Computed values

Formula & Space group & System & Functional & Volume [Å³/atom] \\
\hline
Y5As & No. 166 & - & optPBE-vdW & 31 \\
La3BiSe2 & No. 164 & under 1.5 GPa pressure & PBEsol & 29 \\
PoSe2 & R-3m & - & rev-vdW-DF2 & 29 \\
ErZrBi & No. 129 & under 6 GPa pressure & SevenNet-0 (machine-learned potential) & 25 \\
Ni5AlSe2 & No. 139 & - & LDA & 14 \\
Pb2Hg2ZnTe5 & I-4m2 & - & MACE-MPA-0 (machine-learned potential) & 40 \\
TiWInC & No. 186 & - & HSE03 & 14 \\
Ba2Pd3O5 & Cmmm & at 15 GPa & PBEsol & 14 \\
Mg6Te5Se & No. 12 & - & PBEsol & 25 \\
ordered Ga2S0.5Se2.5 & No. 12 & - & PBEsol & 21 \\
Ge5SSe3Te & R3m & R3m order with 14% unlike pairs & r2SCAN & 24 \\
Mn5In & No. 65 & - & PBEsol & 12 \\
SrSbVO5 & No. 2 & (100) in-plane biaxial strain of -1% & SevenNet-0 (machine-learned potential) & 16 \\
potassium hydrosulfide (KHS) & No. 26 & - & PBEsol & 31 \\
HfSn3O8 & No. 3 & - & PET-OMAD-S (machine-learned potential) & 12 \\
In3Al2Sb3As2 & No. 8 & - & PBEsol & 30 \\